Q: What does LDA give for BPS2O2 in #5 (remark: doubtful: the cell and its end members may not have kept one structure)?
A: The energy of mixing from BPO4 and BPS4 in the I-4 structure is 151.0 meV/atom.